DFT results

1. HfGeSi (P2), at 8 GPa: RPBE computed bandgap 0.0 eV